Computed values

Pt2NbS6 (C2/m) was studied in vdW-DF-cx, where its density of states within about 0.2 eV of the Fermi level equals 0.572 states/eV per atom.

In the lab, ZnS (phase not stated) shows a band gap of 3.68 eV (300 K). Within DFT (PBEsol), zinc sulfide (P6222) is found to have a calculated band gap of 1.55 eV.

HfCl3 (R-3) was studied in DFT-LDA, where its calculated band gap equals 0.00 eV.

A two-dimensional (2D) nanosheet of SnSrF2I2 was studied in PET-MAD-S 1.6 (machine-learned potential), where its mean in-plane Young's modulus of the sheet equals 47.62 N/m.

Zn3Cd2S4Se (R3m) ((0001) biaxial strain, ε_∥ = -3.6%, ε_⊥ = 0) was studied in DFT (PBEsol), where its hole mass (harmonic mean over directions) equals 0.339 m_e, its energy relative to the unstrained cell equals 29.50 meV/atom and its mean in-plane stress, positive in tension equals -6.135 GPa.

Pb2Sn4SSe5 (Cm) was studied in SCAN, where its calculated smallest direct gap equals 0.244 eV.

Within PW91, AlGaN2 (Cm) is found to have a hole mass (harmonic mean over directions) of 0.582 m_e.

Within r2SCAN meta-GGA, ReMoW2Te8 (Pm) (remark: doubtful: it includes the strain energy of another functional's geometry) is found to have an energy of formation of -0.11 eV/atom.